Simulation summary

Within r2SCAN+rVV10, the (11-20) surface of IrCo2NiGa4 (R-3m) (10.3 Å film) is found to have a total magnetic moment per atom of 0.31 μ_B/atom.

Au2Ag3 (R-3m) was studied in LDA, where its bulk modulus B equals 158 GPa.

A neutral Se monovacancy (V$_{Se}$) (site 2 of 2) in tetragonal La$_{4}$Cu$_{4}$O$_{4}$SSe$_{3}$ (P4mm) (32-atom supercell, elemental reference states) was studied in HSE06, where its energy of formation equals 3.14 eV.

Te-site Bi (Bi$_{Te}$) (site 1 of 4) in a sheet of Sb$_{2}$STe$_{2}$ (on 1 of 8 sublattice sites) was studied in r2SCAN, where its lattice parameter a equals 4.156 angstrom, its thickness d from the bottommost to the topmost atom equals 7.612 angstrom and its avg. dopant–NN distance (3 neighbors) equals 3.020 angstrom.

A neutral Au monovacancy (v$_{Au}$) in orthorhombic V$_{2}$AuS$_{4}$ (Imm2) (35-atom simulation cell) was studied in LDA, where its density of states within about 0.4 eV of the Fermi energy equals 0.612 states/eV per atom.

Within HSE06, a neutral Bi vacancy in BaBiBO4 (C2/m) (42-atom cell) is found to have a mean outward displacement of first-shell atoms from the defect site of 0.141 angstrom and a largest displacement of a host atom of 1.725 angstrom.

Within HSE06, MgSc2Ni (P4/mmm) (remark: doubtful: it includes the strain energy of another functional's geometry) is found to have a ΔE$_{f}$ of -0.29 eV/atom.

Within r2SCAN, the (110) surface of RuCuAl3 (I4mm) (8.8 Å film) is found to have a γ$_{surf}$ of 1.38 J/m^2.

Within r2SCAN+SOC, a neutral Zn-on-Rh antisite (Zn$_{Rh}$) (4-fold site) in tetragonal SrRh$_{2}$Zn$_{2}$ (I4/mmm) (30-atom simulation cell) is found to have a density of states within about 0.4 eV of the Fermi energy of 0.464 states/eV per atom.

Within r2SCAN, a neutral H interstitial (H$_{i}$) in tetragonal CaLa$_{2}$Bi$_{9}$ (P4/mmm) (24-atom simulation cell) is found to have a density of states within about 0.4 eV of the Fermi energy of 0.513 states/eV per atom.

the (11$\bar{2}$0) hexagonal CaNiSi$_{2}$ surface (P6$_{3}$/mmc) (3.8 Å thick film) was studied in SevenNet-0 (machine-learned potential), where its γ$_{surf}$ equals 0.91 J/m^2.

Zn-site Cd (Cd$_{Zn}$) (next to 4 S) in rhombohedral Mg$_{2}$Zn$_{2}$S$_{3}$Se (R3m) (on 1 of 8 sublattice sites) was studied in HSE06 (remark: doubtful: it includes the strain energy of another functional's geometry), where its substitution energy E$_{sub}$ equals 0.33 eV.

Within PBEsol, rhombohedral ScW$_{2}$Fe$_{9}$ (R$\bar{3}$m) is found to have a lattice parameter a of 4.661 angstrom and a cell length c of 22.84 angstrom.

Within HSE06, a neutral Sb monovacancy (V$_{Sb}$) (5-fold site) in tetragonal La$_{2}$Pd$_{4}$AgSb$_{3}$ (P$\bar{4}$m2) (30-atom supercell, elemental reference states) (remark: doubtful: it includes the strain energy of another functional's geometry) is found to have an energy of formation of 2.64 eV.

Neutral interstitial Sb (Sb$_{i}$) in trigonal KCdSbCl$_{6}$ (P312) (27-atom simulation cell) was studied in HSE06, where its largest displacement of a host atom equals 1.712 angstrom.

tetragonal Sn$_{6}$Ge$_{2}$TeSe$_{7}$ (I4/mmm) was studied in SG4, where its ΔE$_{f}$ equals -0.37 eV/atom.